{"formula": "ordered Hg0.5Zn0.5Se0.25Te0.75", "sg": "P-4m2, no. 115", "xc": "MACE-MPA-0 (machine-learned potential)", "bulk modulus [GPa]": 41}
{"formula": "Sn3Ni4Sb", "sg": "Cm, no. 8", "xc": "optPBE-vdW", "remark": "doubtful: it includes the strain energy of another functional's geometry", "energy relative to the Pmm2 order [meV/atom]": -0.800}